DFT results

[r2SCAN meta-GGA] WNb6Ta (P4/mmm): ε1 at 633 nm = -1.2, imaginary permittivity ε″ at 633 nm = 20
[r2SCAN+U] VCaP4O12 (C2/c): volume magnetization μ0M = 0.15 T
[r2SCAN meta-GGA] Ca3Ni4Si4 (Immm): imaginary part of the interband dielectric function at 0.5 eV = 82, imaginary part of the interband dielectric function at 0.75 eV = 40, imaginary part of the interband dielectric function at 1 eV = 30, imaginary part of the interband dielectric function at 1.25 eV = 25, imaginary part of the interband dielectric function at 1.5 eV = 15, imaginary part of the interband dielectric function at 2 eV = 11
[r2SCAN+U] LiCoSe2O8 (C2/m): electron effective mass = 8.20 m₀
[r2SCAN meta-GGA] Al4Zn2Ag5 (C2/m): unscreened plasma energy of the conduction electrons = 6.03 eV, minimum unscreened ħω_p over polarizations = 5.38 eV, lowest plasmon frequency = 12.22 eV, plasmonic figure of merit −ε′/ε″ at 633 nm = 0.39, solar absorptance of an opaque sample = 27 %, T_lum (film thickness 10 nm) = 15 %
[r2SCAN+U] CuZn2F6 (Pnnm): absolute difference between majority- and minority-spin VBM energies = 0.39 eV, absolute difference between majority- and minority-spin CBM energies = 1.36 eV
[r2SCAN meta-GGA] Ir2RuSc8 (C2/m): plasma frequency ωp = 2.10 eV, rms band velocity at the Fermi level = 1.82 ×10⁵ m/s, ρ·λ = 22.7 ×10⁻¹⁶ Ω m², smallest intraband plasma frequency = 1.59 eV, highest plasma frequency ωp in any direction = 2.34 eV, ρ × λ (best axis) = 17.7 ×10⁻¹⁶ Ω m²
[r2SCAN+rVV10] C9H9ClCuN5 (P-1): electron effective mass = 3.10 m₀
[r2SCAN+U+rVV10] Tl2MnBr4Cl (P4/mmm): mean energy of the filled bromine 4p states measured from the Fermi level = -1.95 eV, number of 3p electrons per chlorine atom in filled states = 5.5, mean energy of the filled chlorine 3p states measured from the Fermi level = -3.12 eV
[r2SCAN meta-GGA] Al11Cr4 (P-1): average QTAIM charge of Cr = -0.95 e, average QTAIM charge of Al = 0.34 e
[r2SCAN meta-GGA] AgTi6Sb2 (P-62m): average volume per atom = 18.4 Å³ per atom
[r2SCAN+U+rVV10 shifted to the HSE06 gap] MnH2I4 (P-1): energy at which direct absorption first reaches 1 per micrometre = 3.86 eV, calculated absorption onset relative to the band gap = 0.39 eV, energy at which direct absorption first reaches 10 per micrometre = 4.24 eV, α_dir(589 nm) = 0.00 per μm, theoretical maximum power conversion efficiency of a 0.5 μm thick solar cell from direct absorption = 0.2 %
[r2SCAN+rVV10] LaSbOSe2 (P4/nmm): magnitude of the Sb quadrupole coupling constant = 219 MHz, position of the highest-frequency peak in the antimony NQR spectrum = 65.7 MHz, zz component of the O electric-field-gradient tensor in its principal axis system = 0.91 ×10²¹ V/m², asymmetry parameter of the electric field gradient at O = 0.00, magnitude of the O quadrupole coupling constant = 0.566 MHz, position of the highest-frequency peak in the oxygen NQR spectrum = 0.170 MHz
[r2SCAN meta-GGA] ZnRu5V4 (P4/mmm): small-sphere absorption in water over the 400–700 nm range = 6.6 μm²/μm³, small-sphere absorption in water over the 700–1350 nm range = 2.7 μm²/μm³
[r2SCAN meta-GGA] HfMgNa2S4 (P2/m): conduction-band effective mass along b = 0.26 m₀, [101]-direction electron mass = 0.94 m₀, electron effective mass along a direction 4° from [10−1] = 20 m₀
[HSE06 hybrid DFT] CuLuSrSe3 (Cmcm): calculated electronic band gap = 1.94 eV